Computed values

According to MACE-MPA-0 (machine-learned potential), Ce<sub>2</sub>ZrO<sub>6</sub> (space group Immm) (biaxially strained by +1% in the (100) plane) has an atomic volume of 13.0 Å^3/atom.
At the GGA-PBEsol level, Ga<sub>5</sub>PAs<sub>3</sub>Sb (space group R3m) shows a frequency of the lowest Γ-point optical mode (negative values denote imaginary frequencies) of 37.66 cm⁻¹.
According to rev-vdW-DF2, Ge<sub>2</sub>Ga<sub>2</sub>S<sub>5</sub> (space group P-3m1) has a density of states N(E) averaged over approximately E<sub>F</sub> ± 0.2 eV of 0.096 states/eV per atom.
At the GGA-PBE level, CaTiO3 (space group Pm-3m) (on the lattice of CaSnO3) shows a CBM effective mass of 0.65 m_0.
According to GGA-PBEsol, ScPb<sub>2</sub>NbO<sub>6</sub> (space group Amm2) (remark: without LO-TO splitting) has an ω<sub>max</sub>(Γ) of 733 cm⁻¹.
According to GGA-PBEsol, La<sub>2</sub>AgCuSb<sub>4</sub> (space group P-4m2) has an atomic volume of 25.6 Å^3/atom.
According to GGA-PBEsol, TiNb<sub>2</sub>MoN<sub>4</sub> (space group P3m1) has a frequency of the lowest Γ-point optical mode (negative values denote imaginary frequencies) of 140.2 cm⁻¹.
At the GGA-PBEsol level, Mn<sub>3</sub>ZnN (space group Pm-3m) (remark: not the ground state) shows a magnetization M of 0.80 μB per atom.
According to GGA-PBEsol, a 2D sheet of CdGeI<sub>6</sub> has a calculated energy band gap of 0.40 eV.
At the DFT-LDA level, LuNbO<sub>4</sub> (space group P-4m2) shows a calculated energy band gap of 1.37 eV.
According to DFT-LDA, Al<sub>6</sub>Sb<sub>5</sub>As (space group Pm) (+3% [100] uniaxial strain, lateral dimensions fixed) has a direction-averaged hole mass m<sub>h</sub> (harmonic mean) of 0.157 m_0.
According to MACE-MPA-0 (machine-learned potential), Mg2GeO2Se2 (space group Cm) has a frequency of the lowest Γ-point optical mode (negative values denote imaginary frequencies) of 20.08 cm⁻¹.